crystal, space group, system, theory, result
ordered Si0.5Ge0.5(0001) surface, "R-3m, rhombohedral", H-capped slab of thickness 12.8 Å, DFT-PBEsol, surface energy referenced to the bulk and molecular H2 0.276 J m-2
GaAlSb2, P-4m2, "Cd substituting for Ga, 12.5% Cd", DFT-PBE, calculated largest energy gap near the Fermi level 0.281 eV; calculated gap between the highest occupied and lowest unoccupied levels 0.000 eV
Al2NiTi3Zr2Hf, "Amm2, orthorhombic", -, DFT-PBEsol, density 6.446 g cm⁻³; nearest-neighbor distance averaged over all atoms 2.666 Å; unit cell dimension a 3.165 Å; b 13.20 Å; unit cell dimension c 7.611 Å; average distance from Hf to its 2 nearest neighbors 2.841 Å
beta-Ga2O3, C2/m, "(100) surface, 6.1 Å film", DFT-PBE, valence band maximum below the vacuum level 7.05 eV
Mn-Pd compound MnPd2, "Pnma, orthorhombic", "Co_Mn center, 1 in every 8 substituted", PET-OMat-S (machine-learned potential), energy of substitution 1.08 eV
AlCu, R-3m, "Sn substituting for Al, 1 in 16", DFT-PBEsol, D(E) averaged from about 0.4 eV below to about 0.4 eV above EF 0.319 states/eV per atom
Pd3P2S8, "P-3m1, trigonal", "isolated sheet, 2 monolayers", PBE+D3(BJ), cleaving energy 0.45 J m-2
lead tin telluride PbSnTe2, "P4/mmm, tetragonal", "(110)-oriented surface, 9.7 Å thick layer", HSE06@PBE, conduction band minimum below the vacuum level 3.67 eV